DFT (PBE) predicts that TiCuAl2 (Imm2) (+3% uniaxial strain along [010]) (remark: doubtful) has a σ_uniaxial (tensile > 0) of 5.136 GPa.
DFT (r2SCAN) gives orthorhombic sodium antimonide (#25) (uniaxial [010] strain of +2.4%, laterally clamped) a σ_uniaxial (tensile > 0) of 1.212 GPa.
DFT (PBEsol) predicts that CuS (P42/mmc) (+0.8% uniaxial strain along [100]) (remark: doubtful) has a σ_uniaxial (tensile > 0) of 0.579 GPa.
DFT (PBEsol) gives NiCu4 (R-3m) (+1.2% uniaxial strain along [0001]) (remark: doubtful) a σ_uniaxial (tensile > 0) of 3.118 GPa.
DFT (PBE) gives cubic Ni6 Si2 Y3 (#229) ([111] axis strained uniaxially by +2.4%) (remark: doubtful) a σ_uniaxial (tensile > 0) of 4.055 GPa.
vdW-DF-cx predicts that orthorhombic Al1 Ga2 Sb3 (#44) ([100] axis strained uniaxially by +3%) has a σ_uniaxial (tensile > 0) of 2.084 GPa.
DFT (PBE) gives VNb2TaO8 (P2/m) (-2% uniaxial strain along [100]) a σ_uniaxial (tensile > 0) of -2.537 GPa.
DFT (r2SCAN) gives cubic Pd1 Pt1 Si1 (#216) ([001] axis strained uniaxially by +3%) a σ_uniaxial (tensile > 0) of -0.631 GPa.
revPBE predicts that CoNi2Si6 (I4/mmm) (+2% uniaxial strain along [100]) (remark: doubtful) has a σ_uniaxial (tensile > 0) of 3.382 GPa.
DFT (PBEsol) gives rhombohedral Al1 Fe1 La2 O6 (#148) (uniaxial [0001] strain of -4.5%, laterally clamped) a σ_uniaxial (tensile > 0) of -18.57 GPa.
PET-MAD-S 1.6+D3(BJ) (machine-learned potential) predicts that rhombohedral Al2 La1 O6 Y1 (#155) ([112̄0] axis strained uniaxially by +3.6%) has a σ_uniaxial (tensile > 0) of 10.57 GPa.
DFT (r2SCAN) gives cubic Cs2 F6 Pd1 (#225) ([111] axis strained uniaxially by +2%) a σ_uniaxial (tensile > 0) of 0.393 GPa.
DFT (PBE) gives orthorhombic Cd1 Pb3 Se1 Te3 (#47) ([010] axis strained uniaxially by -1.2%) a σ_uniaxial (tensile > 0) of -1.346 GPa.
DFT (PBEsol) gives trigonal Cr1 Cu1 Se1 Te1 (#156) (uniaxial [0001] strain of +1.6%, laterally clamped) (remark: doubtful) a σ_uniaxial (tensile > 0) of 1.583 GPa.
DFT (PBE) predicts that monoclinic ordered Ge₁.₅Si₁.₅N₄ (#6) (uniaxial [100] strain of +3%, laterally clamped) has a σ_uniaxial (tensile > 0) of 9.466 GPa.
DFT (PBEsol) predicts that trigonal Bi1 Sb1 Te1 (#156) (uniaxial [11̄00] strain of +4.5%, laterally clamped) has a σ_uniaxial (tensile > 0) of 3.071 GPa.
DFT (LDA) predicts that Ag5AuIn2 (C222) (+1.6% uniaxial strain along [010]) has a σ_uniaxial (tensile > 0) of 1.280 GPa.
DFT (PBE) gives orthorhombic Cu1 Pt3 (#47) ([001] axis strained uniaxially by -1.2%) (remark: doubtful) a σ_uniaxial (tensile > 0) of -2.673 GPa.
DFT (PBEsol) gives Ni3Cu2Al5 (P4/mmm) (-1.5% uniaxial strain along [110]) a σ_uniaxial (tensile > 0) of -2.978 GPa.
PBE+D3 predicts that Bi2Se (P-3m1) (+3.6% uniaxial strain along [11-20], other dimensions held) has a σ_uniaxial (tensile > 0) of 1.683 GPa.
DFT (PBEsol) predicts that trigonal Co1 Fe1 O2 (#156) ([0001] axis strained uniaxially by -0.75%) (remark: doubtful) has a σ_uniaxial (tensile > 0) of -0.596 GPa.
DFT (r2SCAN) gives α-CsSnI3 (Pm-3m) (+2.4% uniaxial strain along [111], other dimensions held) a σ_uniaxial (tensile > 0) of 0.550 GPa.
DFT (PBE) gives marcasite-type RuTe2 (Pnnm) (+2.4% uniaxial strain along [100]) a σ_uniaxial (tensile > 0) of 2.935 GPa.
DFT (r2SCAN) gives monoclinic hafnium silicate (#3) (uniaxial [010] strain of -2.25%, laterally clamped) a σ_uniaxial (tensile > 0) of -2.898 GPa.